formula & space group & system & method & remark & reciprocal of the direction-averaged inverse hole effective mass [mₑ] \\
\hline
ordered In0.875Al0.125N & Cm & P = 8 GPa & mBJ & - & 0.445 \\
SrHgGeSe4 & Ama2 & P = 3 GPa & GGA-PBEsol & - & 0.478 \\
C2H5N3O3 & Cc & at 3 GPa & rVV10 & doubtful & 3.496 \\
C8H6N2O2S4 & P-1 & - & r2SCAN+D3(BJ) & - & 0.822 \\